formula & symmetry & case & method & remark & result \\
\hline
Sn(NMe2)4 adsorbed on TiN(111), with a full layer of NH in the places of the next N & - & coverage 1.08 per nm², intact & r²SCAN+rVV10 & an idealized termination & deformation energy of the substrate 0.04 eV; molecular deformation energy on adsorption 0.13 eV; interaction energy of the strained adsorbate and surface in the distortion/interaction analysis -0.99 eV; change in nonlocal dispersion energy on adsorption -0.74 eV \\
zinc-blende CdS & F-43m & C on Cd's site & HSE06 & - & (+2/+1) double donor level above the valence band 1.13 eV; (+2/+1) double donor level below the conduction band 0.98 eV; (+1/0) donor level above the valence band 1.70 eV; (+1/0) donor level below the conduction band 0.40 eV \\
am-HfO₂ with a surface OH concentration of 6.7 per nm² & - & Hf atom (bonded to 4 I, and to 2 O of the surface) of intact adsorbed HfI4, adsorbate coverage of 0.84 per nm² & HSE06 ΔSCF on r²SCAN+rVV10 geometries & not checked against measurements; one small patch, and a learned potential made the glass; less sure for a transition metal in a compound & Hf 4f7/2 chemical shift referenced to the hafnium atom bonded to 4 I in the free HfI₄ molecule -1.88 eV \\
ScF₃(100) (6-fold coordinated site) & - & reaction Sc(acac)2* + F* + Sn(acac)2(g) → Sc(acac)3* + SnF(acac)(g) at a top Sc atom (originally bonded to 6 F), periodic surface cell, 1.62 nm² in area & HSE06-D3(BJ)//r²SCAN+rVV10 & not checked against measurements; a state may be metastable; crowded by its periodic images & reaction energy of the ligand's uptake 0.95 eV \\
BN & F-43m & vacancy on N's site, charge +1, no free-carrier scattering & HSE06 (partly with r²SCAN force constants) + T-matrix and Boltzmann transport & the same calculation in r2SCAN missed its lab check on dopants that give free carriers; the defect's scattering is probably a little low; from a small supercell, whose images affect the defect strongly; a lower structure may have been missed; this charge state may not be the stable one & phononic thermal conductivity at 300 K with 1 × 10¹⁷ defects per cubic centimeter 903 W m⁻¹ K⁻¹; κph (T = 300 K, n_def = 1 × 10¹⁸ cm⁻³) 886 W m⁻¹ K⁻¹; lattice thermal conductivity κl (300 K, 1e19 defects/cm³) 763 W m⁻¹ K⁻¹; κ_latt(300 K) at a defect concentration of 1×10²⁰ cm⁻³ 434 W m⁻¹ K⁻¹; κ_lat(300 K) at a defect concentration of 1×10²¹ cm⁻³ 176 W m⁻¹ K⁻¹ \\
hexagonal MoP & P-6m2, No. 187 & substrate-free layer, 0.8 nm thick, parallel to the (0001) plane, 5-atomic-layer slab with two P-terminated surfaces & PBEsol on rescaled r²SCAN geometries & this method missed its lab check on elements' work functions & work function Φ 5.52 eV \\
aqueous conversion of [PbF2(H2O)] (distorted trigonal pyramidal, singlet) to [PbF2(H2O)2] (seesaw, singlet) & - & balanced with H2O(l) & LC-ωPBE-D3(BJ)/SMD//B3LYP-D4 with no outer waters & not checked against measurements & standard Gibbs free energy change at 25 °C 11.2 kJ mol⁻¹ \\
a proton bound to O at the 180° domain wall on (100) in tetragonal PbTiO3 & - & with a and b clamped to SrTiO3, charge +1, defect at (0.5, 0, 0.5) of the non-polar parent's cell, one defect per 65 Å² of wall, wall moving held flat & HSE06 on r²SCAN+rVV10 geometries & not checked against measurements; may not be converged with the cell's length & pristine-wall migration barrier for the same area of wall 0.402 eV \\
bare Si(100) p(2×2) surface with tilted dimers & - & O atom (in CO; bonded to C) of reacted Mo(CO)6 (split into C5MoO5 (on Si) and CO (on Si)), adsorbate coverage of 0.85 per nm² & PBEsol ΔSCF on r²SCAN+rVV10 geometries & its lab check passed, but had no case like this; other products may be lower; less sure, as electrons probably drifted into a level that the hole pulls down & O 1s binding energy (referenced to the vacuum level of the adsorbate-free surface, calibrated to one measured line) 538.32 eV \\
amorphous SiO₂ with a monoclinic HfO₂(001) overlayer & - & Si atom (bonded to 1 H at 1.44 Å and 3 O at 1.61 to 1.64 Å; bonded to the added H; 1.5 Å into the amorphous SiO2 from the interface) at interstitial H (charge -1; 1.3 Å into the amorphous SiO2 from the interface) in a stack & PBEsol ΔSCF on HSE06 geometries & atoms' shifts narrowly missed their lab check; one small model of the interface; the frozen core made Si's shifts 12% too large in test molecules & Si 2p binding energy shift relative to the average inside the defect-free amorphous SiO₂ -1.82 eV; Si 2p core-level shift in the initial-state approximation, relative to the average for atoms inside the amorphous SiO₂ in the absence of the defect -1.34 eV; Si 2p final-state shift, referenced to the mean peak position in the interior of the pristine amorphous SiO₂ -0.48 eV \\
gaseous triisopropoxoaluminium (Al(OiPr)3) & - & C atom (bonded to H, O and 2 C; one of 3 alike), one molecule in free space & r²SCAN on r²SCAN+rVV10 geometries & - & atoms-in-molecules (AIM) charge on C in the ground state 0.60 e; net Bader charge of the core-ionized carbon atom, core-hole charge included -0.53 e \\
vacancy-compensated Sc-doped Pca2₁ ZrO₂, Sc on 6.25% of cation sites and vacancies on 1.56% of O sites & - & Zr₃₀Sc₂O₆₃ SQS (one configuration), (001) film strained biaxially by +1%, collective polarization reversal with role reversal of polar and spacer layers & r²SCAN+rVV10 & - & volume per cation site (TS) 34.39 Å3; calculated VBM–CBM gap (at the transition state) 4.25 eV \\
tetragonal NbTe₄ & P4/mcc, No. 124 & at the r2SCAN equilibrium geometry & PBEsol & without dispersion, so weakly bound layers or chains may lie too far apart & vF (Fermi-surface average) 4.41 ×10⁵ m/s \\
a-In₂O₃ & - & O atom (bonded to 4 In; 3.37 Å from the defect) at an O vacancy holding one H (charge +1; as H on metal; the missing O was bonded to 4 In; nearest metals In at 2.2 Å, In at 2.2 Å, In at 2.4 Å, In at 2.6 Å and In at 3.6 Å) & LAK on r²SCAN geometries & such values missed their lab check; a learned potential made the glass; includes a lasting rearrangement of the glass & C_Q(¹⁷O) -1.75 MHz \\
gaseous Ru(OH)4 & - & name: tetrahydroxoruthenium & binary-encounter-Bethe (BEB) theory on Hartree-Fock orbitals with an ωB97M-V threshold & not checked against measurements; Hartree-Fock's electronic state may differ from DFT's & electron-impact total ionization cross section (TICS) at 70 eV 11.0 Å²; electron-impact total ionization cross section (TICS) at 100 eV 11.4 Å²; electron-impact total ionization cross section (TICS) at 200 eV 9.90 Å²; electron-impact total ionization cross section (TICS) at 500 eV 6.27 Å²; electron-impact total ionization cross section (TICS) at 1000 eV 3.92 Å² \\
dried amorphous SiO2, with strained, exposed Si and 1.4 free OH per nm² & - & Cl atom (in Cl3Si; bonded to Si; one of 3 alike) of reacted SiHCl3 (split into Cl3Si (on O) and H (on Si)), coverage 0.69 per nm² & PBEsol ΔSCF on r²SCAN+rVV10 geometries & its lab check passed, but had no case like this; one small patch, and a learned potential made the glass; the surface is metastable, as it has a lower form; other products may be lower & Cl 2p3/2 binding energy (referenced to the vacuum level of the adsorbate-free surface, calibrated to one measured line) 206.01 eV \\